DFT results

## TiTaNbC3 in I4mm, (110) surface, 4.4 Å film
GGA-PBE results
remark: doubtful: it includes the strain energy of another functional's geometry
surface energy: 1.76 J/m²

## Ba2Ag2PBi(11-20) in P-6m2, film thickness 9.4 Å
GGA-PBEsol results
surface energy: 0.65 J/m²